First-principles data

Within r²SCAN, tetragonal Sc<sub>4</sub>FeAl<sub>3</sub> (P4/mmm, No. 123) is found to have a DOS near E<sub>F</sub> (about ±0.2 eV) of 0.321 states/eV per atom. Within r²SCAN, rhombohedral Ru<sub>3</sub>Te<sub>2</sub> (R32, No. 155) is found to have a mass per unit volume of 9.456 g cm⁻³, an average nearest-neighbor distance of 2.596 angstrom, a lattice parameter a of 6.640 angstrom, a lattice constant c of 7.705 angstrom and an average of the 8 shortest interatomic distances from the Ru site of 2.716 angstrom. monoclinic Cd<sub>2</sub>Zr<sub>3</sub>O<sub>8</sub> (C2/m, No. 12) ((010) plane strained biaxially by +0.5%) was studied in r²SCAN (remark: doubtful), where its harmonic mean of the directional hole effective masses equals 1.831 m_0. Within HSE06, Ca2VO4 (Pbam) (spins ferromagnetic) is found to have a theoretical E<sub>g</sub> of 3.17 eV. orthorhombic Ta<sub>15</sub>Co (Cmmm, No. 65) was studied in HSE06 (remark: doubtful: it includes the strain energy of another functional's geometry), where its E<sub>f</sub> equals 0.05 eV/atom. monoclinic NaMg<sub>2</sub>AlSeS<sub>3</sub> (Cm, No. 8) ((010) plane strained biaxially by -1%) was studied in GLLB-SC, where its effective mass of electrons equals 0.31 m_0. SnGe5SeTe5 (Cm) (+3% uniaxial strain along [001], other dimensions held) was studied in PET-OMat-S (machine-learned potential), where its E(ε) − E(0) equals 5.143 meV atom⁻¹ and its σ<sub>uniaxial</sub> (tensile > 0) equals 1.866 GPa. MgPd5Ag2 (I4/mmm) was studied in MS1, where its volume equals 15.4 Å³ per atom. orthorhombic ZnCd<sub>7</sub>SeTe<sub>7</sub> (Pmm2, No. 25) was studied in r²SCAN, where its harmonic mean of the directional hole effective masses equals 0.215 m_0. monoclinic C<sub>4</sub>H<sub>3</sub>Cl<sub>2</sub>NS (P2<sub>1</sub>/c, No. 14) (under 3 GPa) was studied in LDA, where its harmonic mean of the directional hole effective masses equals 1.752 m_0. Within PBEsol, monoclinic PbSn<sub>2</sub>Se<sub>3</sub> (P2<sub>1</sub>/m, No. 11) is found to have a lattice parameter a of 7.173 angstrom, a b-axis length of 4.115 angstrom, a lattice constant c of 11.17 angstrom, a mass per unit volume of 7.022 g cm⁻³, an average nearest-neighbor distance of 2.964 angstrom and a lattice parameter β (conventional cell) of 102.2 degrees. orthorhombic CsHg<sub>2</sub>GaTe<sub>4</sub> (I222, No. 23) was studied in PBEsol (remark: without LO-TO splitting), where its top zone-centre optical mode equals 207 1/cm. Within HISS, orthorhombic BaSr<sub>2</sub>Hg<sub>4</sub> (Immm, No. 71) is found to have a DOS near E<sub>F</sub> (about ±0.2 eV) of 0.690 states/eV per atom. Within PET-MAD-S 1.6 (machine-learned potential), trigonal CsMgBiBr<sub>6</sub> (P-31c, No. 163) is found to have an elastic stiffness coefficient c<sub>44</sub> of 5.48 GPa, a Poisson's ratio (Hill) of 0.355, a v<sub>L</sub> (polycrystal) of 2.437 km/s, a transverse acoustic velocity v<sub>T</sub> in polycrystalline form of 1.156 km/s and a Debye temperature derived from elastic moduli of 112.9 K. Within MACE-MPA-0 (machine-learned potential), hexagonal Ni<sub>3</sub>AuSn<sub>2</sub> (P6<sub>3</sub>/mmc, No. 194) ((0001) plane strained biaxially by +1.5%) is found to have an E(ε) − E(0) of 5.429 meV atom⁻¹ and a ⟨σ<sub>∥</sub>⟩ (tension positive) of 3.288 GPa. tetragonal Mn<sub>4</sub>Ni<sub>5</sub> (I4/mmm, No. 139) ((001) plane strained biaxially by +3%) was studied in PBEsol+DMFT (remark: not the ground state), where its largest lasting magnetic moment of any d shell in the paramagnetic regime equals 3.306 μ_B and its largest instantaneous d-shell magnetic moment equals 3.520 μ_B. orthorhombic YAsTe (Pnma, No. 62) was studied in LAK (remark: doubtful), where its reflectance at 589 nm equals 39.44 % and its extinction coefficient k at 589 nm equals 1.334. tetragonal V<sub>3</sub>WC<sub>4</sub> (P4/mmm, No. 123) was studied in GFN1-xTB (tight binding), where its elastic stiffness coefficient c<sub>44</sub> equals 94.63 GPa, its Poisson's ratio (Hill) equals 0.283, its v<sub>L</sub> (polycrystal) equals 7.169 km/s, its transverse acoustic velocity v<sub>T</sub> in polycrystalline form equals 3.941 km/s and its Debye temperature derived from elastic moduli equals 631.7 K. Within HSE06, rhombohedral PtCo<sub>3</sub>Ni (R3m, No. 160) (remark: doubtful: the cell isn't fully relaxed) is found to have a magnetic moment per atom of 1.44 μ_B/atom. Within HSE06, SrSi2-type BaSi<sub>2</sub> ((001) plane strained biaxially by +1.2%) is found to have a theoretical E<sub>g</sub> of 0.35 eV. Experimentally, unstrained BaSi2 (phase not stated) has a band gap of 1.3 eV (approximate value). rhombohedral AlGaN<sub>2</sub> (R-3m, No. 166) was studied in ωB97X (remark: doubtful: it includes the strain energy of another functional's geometry), where its E − E(P-3m1 ordering) equals 4.084 meV atom⁻¹. triclinic Sr<sub>2</sub>Mg<sub>2</sub>ZnHg<sub>3</sub>Si<sub>4</sub> (P1, No. 1) was studied in BEEF-vdW (remark: doubtful: it includes the strain energy of another functional's geometry), where its energy relative to the Cm ordering with 39% unlike pairs equals -1.292 meV atom⁻¹. Within MACE-MPA-0 (machine-learned potential), monoclinic CdSn<sub>5</sub>Te<sub>6</sub> (C2/m, No. 12) is found to have a volume of 32.1 Å³ per atom. Mg2BeCd3Se6 (P3m1) was studied in PBEsol, where its effective mass of electrons equals 0.12 m_0.